C2H3ClOS [Pnma, #62] | r2SCAN+rVV10 | energy of formation: -0.4 eV/atom
LaAu3Al [P6_3/mmc, #194] | r²SCAN | energy of formation: -0.7 eV/atom
KNbI3Cl3 [R3m, #160] | r2SCAN+rVV10 | energy of formation: -1.2 eV/atom
BaMg6Zn3 [P2_1/m, #11] | r²SCAN | energy of formation: -0.1 eV/atom
Ba2Sr3Pd2 [C2/m, #12] | r²SCAN | energy of formation: -0.4 eV/atom
Ra3As2S8 [P-3m1] | r2SCAN+rVV10 | energy of formation: -1.3 eV/atom
BaF3 [P2_1/m, #11] | r²SCAN | energy of formation: -3.1 eV/atom
Sc3Mg2 [R-3m, #166] | r²SCAN | energy of formation: 0.0 eV/atom